First-principles data

| Formula | Space group | System | Method | Remark | Result |
|---|---|---|---|---|---|
| beta-trisilicon tetranitride | - | substitutional Ge on the N site, on the N site with 3 Si neighbours at a mean 1.73 Å, net spin 1 μB at charge 0 and 0 μB at charge -1, in a metastable form at charge -1 | HSE06 | one charge is never the lowest (negative U); such energies were too low in their lab check | vertical emission energy for radiative capture of an electron by the defect in charge state 0 0.87 eV; vertical photoionization energy for electron emission from charge state -1 2.32 eV; classical (Franck-Condon) emission energy for radiative hole capture at charge -1 3.45 eV; vertical excitation energy from the VBM to the defect level, initial charge state 0 4.90 eV |
| amorphous Ga-Zn-O with Ga:Zn = 1:5 | - | Zn atom (bonded to 4 O; 3.90 Å from the defect) at an O vacancy holding one H (charge -1; as H on metal; the missing O was bonded to 4 Zn; nearest metals Zn at 1.7 Å, Zn at 2.1 Å, Zn at 2.2 Å, Zn at 2.7 Å and Ga at 3.1 Å) | HSE06 on r2SCAN geometries | such values missed their lab check; a learned potential made the glass; it may ionize in a larger cell; metals trap two of the electrons, and in HSE06 such forms are almost never as stable as charge +1 | C_Q (e²qQ/h) of ⁶⁷Zn -15.5 MHz |
| Ca2Zn3Sn6 | Cmcm | r2SCAN structure, axes c < a < b | r2SCAN with spin–orbit coupling + Boltzmann transport with a constant mean free path | not checked against measurements | orbital contribution to the transverse MR ratio (3-axis avg., B·λ = 100 T·nm) 9.5 %; orbital contribution to the transverse MR ratio (3-axis avg., B·λ = 1000 T·nm) 210 %; three-axis-averaged longitudinal orbital magnetoresistance at Bλ = 100 T·nm 3.6 %; three-axis-averaged longitudinal orbital magnetoresistance at Bλ = 1000 T·nm 46 % |
| interstitial C in the Ru(10-10) subsurface | - | 1.4 C atoms/nm², most stable site 2.15 to 4.3 Å deep | rev-vdW-DF2 | this method missed its lab check on pure metals | absorption energy (C referenced to gas-phase CH4 − 2 H2, negative = exothermic) 2.72 eV; ΔE vs. C(ads) 1.27 eV |
| a-Ta2O5 slab with 4.7 surface OH per nm² | - | MoO2Cl2 adsorbed on a full inhibitor layer of bis(dimethylamino)dimethylsilane (bound by SiMe2(NMe2)2 + H* → SiC4H12N* + C2H7N; 3.1 per nm²), less one molecule per cell,, 1.27 nm² cell, gas at 10 Pa | transition-state theory on HSE06-D3(BJ)//r2SCAN+rVV10 | not checked against measurements; a better pose may have been missed; one patch of a glass that a learned potential made; the slab has a lower form; with estimated vibrations | log10(θ) at adsorption-desorption equilibrium for the intact molecule, 400 °C, reactions ignored -9.1 |
| tetragonal (P42/nmc) HfO2 doped with 6.25 at.% Ce (cation basis) | - | clamped to the polar phase's (001) plane at 0% biaxial strain, in its own lowest orientation, one quasi-random Hf30Ce2O64 cell | r2SCAN | not checked against measurements; the tetragonal cell is distorted, and is tetragonal only on average | mean optical dielectric constant 4.80 |
| formation of SiF(OH)2(CH3) and H2O from Si(OH)3(CH3) and HF in aqueous solution | - | undissociated molecules at 1 mol/L in pure water, no explicit solvent | PBE0-D3(BJ)/SMD//B3LYP-D4 | checked against only a few measurements; the continuum hydrates HF too weakly | reaction free energy at 25 °C -37.8 kJ mol⁻¹ |
| GaN (gallium(III) nitride) | - | Ga vacancy complexed with substitutional Fe on the Ga site, charge -2, spin 3, about C1 symmetry, nucleus: Ga with 4 N at 1.92 to 1.96 Å, 4.5 Å from the atom with the most spin | r2SCAN on HSE06 geometries | the isotropic part lacks core polarization; in a test radical the isotropic part was over 25% off the all-electron value | A_iso(⁶⁹Ga) -17.1 MHz; axial hyperfine coupling constant b of ⁶⁹Ga (with A∥ = a + 2b) -0.15 MHz |
| loss of one F atom from adsorbed SiFI to the surface, forming SiI* and F*, on Si-terminated Mo3Si(110) | - | - | harmonic transition-state theory on rev-vdW-DF2 | this method missed its lab check on barriers; a lower path, on which other bonds change too, may exist; the barrier may be too low, as DFT didn't follow the whole path | log10 of the forward rate constant in s⁻¹ at 200 °C 1.7; log10 of the forward rate constant in s⁻¹ at 300 °C 3.6; log10 of the forward rate constant in s⁻¹ at 400 °C 5.0; lg(k_rev/s⁻¹) at 300 °C, site-normalised, unit coverages 5.9 |
| an isolated pair of neutral Nb and Cs atoms | - | lowest electronic state found, relative to the separate atoms | scalar-relativistic LDA | not checked against measurements | interatomic potential at 1.4 Å 56.56 eV; interatomic potential at 1.5 Å 37.58 eV; interatomic potential at 1.6 Å 24.79 eV; interatomic potential at 1.8 Å 10.22 eV; interatomic potential at 2 Å 3.572 eV; interatomic potential at 2.2 Å 0.735 eV |
| product complex of the gas-phase ligand exchange Cu(acac)2 + Zn(C2H5)2 → Cu(C2H5)(acac) + Zn(C2H5)(acac) | - | doublet; acac: acetylacetonate | r2SCAN-D4//ωB97X-D3(BJ) | not checked against measurements | ΔH_298 with respect to the isolated reactants -66.0 kJ mol⁻¹ |
| Gd–Si co-doped polar o-phase Hf0.5Zr0.5O2 (Pca2_1) with Gd on 6.25% and Si on 3.12% of cation sites, compensated by vacancies on 1.56% of O sites | - | stress-free, one quasi-random Zr15Hf14Gd2SiO63 cell, uniform polarization reversal with the polar and spacer layers swapping roles | r2SCAN+rVV10 | this method missed its lab check; includes an atom's hop to another site; real films switch at far lower fields | intrinsic Ec from the steepest slope of the path (forward) 6.8 MV/cm; Ec,int from the path's maximum slope, backward direction 4.5 MV/cm |
| Cu2O(100) with 5.6 bridging OH per nm² (a model of copper's native oxide) | - | reaction Ru(tmm)(CO)3 → Ru(tmm)(CO)2* + CO (Ru(tmm)(CO)3 = tricarbonyl(trimethylenemethane)ruthenium), 1.43 nm² cell, gas at 10 Pa | transition-state theory on optB88-vdW//r2SCAN+rVV10 | r2SCAN+rVV10 missed its lab check on sticking probabilities; the saddle may be that of another motion | activation energy for reaction out of the adsorbed state from the Arrhenius equation at 250 °C 1.38 eV; decadic logarithm of the rate coefficient in s⁻¹ for reaction out of the adsorbed state at 250 °C -1.6; log10 kr (reverse reaction, kr in s⁻¹) at 250 °C 7.2; log10 of the reactive sticking coefficient at 250 °C -12.4 |
| a Ge dangling bond (backed by two Ge and one O) with added H near the interface of HfO2 on Ge(001) | - | 0.3 Å into the Ge from interface 2, the lower (001) face of Ge against HfO2 | HSE06 | one site in one model | net magnetic moment (spin only) in charge state 0 0.00 μ_B |
| bare Rh(111) surface | - | reaction RuCp2 → Ru(C5H5)* + C5H5* (dissociative adsorption), 0.99 nm² cell | r2SCAN+rVV10 | r2SCAN+rVV10's magnetism here may be an artefact | change in zero-point energy from the separated reactants to the product -0.07 eV |
| α-cristobalite SiO2(101) with 4.9 Cl per nm² | - | - | PBEsol ΔSCF on r2SCAN+rVV10 geometries | its lab check passed, but had no case like this | Si 2p3/2 binding energy (interior line, about 5 Å deep, referenced to the vacuum level, calibrated to one measured line) 108.77 eV; O 1s binding energy (interior line, about 5 Å deep, referenced to the vacuum level, calibrated to one measured line) 538.41 eV |
| α-aluminium oxide | - | substitutional Gd on the Al site, neutral, 1e20 defects/cm³ | HSE06 (partly with r2SCAN force constants) + T-matrix and Boltzmann transport | the same calculation in r2SCAN missed its lab check; may not be converged in the phonon mesh | κ_lat perpendicular to c at 300 K 23.9 W/m·K; c-axis lattice thermal conductivity κL at 300 K 24.9 W/m·K |
| Al-doped Si3Ge (P-4m2, 1.04% of Si sites substituted, 3.8×10²⁰ cm⁻³) | - | ordered alloy, periodic array of neutral dopants, site beside 2 Si and 2 Ge, at the undoped r2SCAN lattice, site symmetry mm2, no spin-orbit coupling | LAK on r2SCAN geometries | not checked against measurements; another form is close in energy, and other methods may prefer it | VBM energy of the doped crystal relative to the pristine VBM, after alignment at the host cores 0.077 eV; unfolded spectral weight of the valence band maximum 94 %; projection of the VBM state onto Al 2.1 %; CBM shift upon doping, with host-core alignment 0.026 eV; remaining spectral weight at the bottom of the conduction band 99 %; Al share of the CB edge 0.4 % |
| cubic Y2O3 | Ia-3 | Al on Y's site, in its lowest form at each charge | r2SCAN | the supercell may bias an open shell's anisotropy; not checked against measurements | min. slope of formation energy vs. (001) biaxial tensile strain across orientational variants of the defect, q = +1, EF = VBM 86 meV/%; upper bound over defect orientations of the formation energy change per unit tensile biaxial strain in the (001) plane, charge +1, Fermi level at VBM 120 meV/%; strain derivative of the defect formation energy for uniaxial stress along [110] (tensile strain positive), charge state +1, EF at the VBM, minimum over defect orientations 16 meV/%; max ∂E_form/∂ε for [110] uniaxial stress, tension positive, maximum taken over orientations, charge state q = +1, εF = VBM 63 meV/% |
| SiH3Cl on Si-terminated hexagonal MoSi2(10-11) | - | - | detailed balance with unit sticking on optB88-vdW//rev-vdW-DF2 | the same calculation in rev-vdW-DF2 missed its lab check on binding energies | base-10 logarithm of the desorption rate constant in s⁻¹ at 200 °C 11.1; base-10 logarithm of the desorption rate constant in s⁻¹ at 300 °C 11.6; base-10 logarithm of the desorption rate constant in s⁻¹ at 400 °C 12.0 |
| substitutional S at a site 4.4 Å below the W(110) surface | - | - | r2SCAN+rVV10 on rescaled rev-vdW-DF2 geometries | the same calculation in rev-vdW-DF2 missed its lab check on pure metals | formation energy of substitutional S on the W site relative to H2S(g) − H2(g) and W(s) 2.69 eV |
| bare Pt(111) surface | - | reaction [C4H9S]* + HfCl4 → Cl* + [C4H9S]HfCl3 at a full inhibitor layer of butanethiol (bound by BuSH → C4H9S* + ½ H2; 5.4 per nm²), 1.67 nm² cell, gas at 10 Pa | transition-state theory on optB88-vdW//r2SCAN+rVV10 | not checked against measurements; from a constrained structure, not a true saddle; the products lie above the transition state; the separated products may be too high; with estimated vibrations | log10 of the net rate per site in s⁻¹ at 150 °C, for this reaction in the absence of competing ones -20.3; log10 of the net rate per site in s⁻¹ at 250 °C, for this reaction in the absence of competing ones -16.4; log10 of the net rate per site in s⁻¹ at 350 °C, for this reaction in the absence of competing ones -13.8 |
| [In(SO4)(H2O)5]⁺(aq) = [In(SO4)(OH)(H2O)4](aq) + H⁺(aq) | - | ligand, in any protonation state: sulfate | LC-ωPBE-D3(BJ)/SMD//B3LYP-D4 with no outer waters and a literature proton hydration energy | the same calculation in ωB97M-V/SMD missed its lab check; the method's mean absolute error on like measurements is 4.1 log units | pKa value at 25 °C 3.1 |
| gaseous NbI | - | name: niobium monoiodide | ωB97M-V without VV10//ωB97X-D3(BJ) | not checked against measurements | isotropic static electronic polarizability 16.4 Å3 |
| exchange reaction Ti(CH3)Cl3(g) + BH3(g) → TiH(CH3)Cl2(g) + BH2Cl(g) | - | - | collision-limit rate theory on PBE0-D3(BJ)//ωB97X-D3(BJ) | not checked against measurements; no saddle was found, and the real rate may be far lower; the pair may be trapped as a complex | log10 of the upper-bound bimolecular rate constant in cm³/(molecule·s) at 100 °C (high-pressure limit) -20.5; log10 of the upper-bound bimolecular rate constant in cm³/(molecule·s) at 200 °C (high-pressure limit) -17.8; log10 of the upper-bound bimolecular rate constant in cm³/(molecule·s) at 300 °C (high-pressure limit) -16.0; log10 of the upper-bound bimolecular rate constant in cm³/(molecule·s) at 400 °C (high-pressure limit) -14.7 |
| CH3CH2CH2C(ads) → CH3CH2CHC(ads) + H(ads) on the Mo(110) surface | - | - | harmonic transition-state theory on optB88-vdW//rev-vdW-DF2 | the same calculation in rev-vdW-DF2 missed its lab check on barriers | log10 of the forward rate constant in s⁻¹ at 200 °C 9.4; log10 of the forward rate constant in s⁻¹ at 300 °C 10.0; log10 of the forward rate constant in s⁻¹ at 400 °C 10.5; lg(k_rev/s⁻¹) at 300 °C, site-normalised, unit coverages 7.6 |
| iodine transfer from adsorbed SiH2I2 to the Si-terminated TiSi(210) surface (b < c < a setting) to form adsorbed SiH2I | - | - | optB88-vdW//rev-vdW-DF2 | the same calculation in rev-vdW-DF2 missed its lab check; it probably has a faster way to split; no saddle, as the path falls straight to the products; the top lies below the separated reactants or products | energy of the highest point on the proposed path relative to the adsorbed reactant -0.02 eV; top of the proposed energy profile, with the gas-phase reactant as the zero of energy -2.04 eV |
| dissociation of gaseous B2H6 into two BH3 fragments | - | - | PBE0-D3(BJ)//ωB97X-D3(BJ) | not checked against measurements | D_0 1.88 eV |
| 2×1-reconstructed clean Si(001) | - | reaction Si3H8(g) → Si3H7* + H* (dissociative adsorption) at neighbouring atoms of two dimers in one row (bare Si and bare Si), 2.36 nm² cell | transition-state theory on HSE06-D3(BJ)//r2SCAN+rVV10 | r2SCAN+rVV10 missed its lab check on barriers | lg(k/s⁻¹), adsorbed state → TS, at 1000 °C 10.9 |
| hexagonal lanthanum(III) oxide | P-3m1 | substitutional Cr on the La site | HSE06 | a charge may not be stable; this method missed its lab check on levels | emission bandwidth at 300 K for hole capture by a center of charge 0 0.83 eV |
| system of two uncharged Be atoms in free space | - | lowest electronic state found, relative to the separate atoms | scalar-relativistic PBE0 | not checked against measurements | interatomic potential at 0.6 Å 42.58 eV; interatomic potential at 0.7 Å 29.05 eV; interatomic potential at 0.8 Å 21.07 eV; interatomic potential at 0.9 Å 15.74 eV; interatomic potential at 1 Å 11.77 eV; interatomic potential at 1.1 Å 8.657 eV |
| amorphous GeSe2 with one added Co atom | - | charge +1, Fermi level at mid-gap, mean over cells' lowest sites | r2SCAN+rVV10 on r2SCAN geometries | not checked against measurements; a learned potential made the glass; the guest binds to a flaw of the glass in some cells; the glass settled further in some cells | solution energy referenced to bulk Co 0.27 eV; solution energy with a gas-phase Co atom as reference -4.62 eV |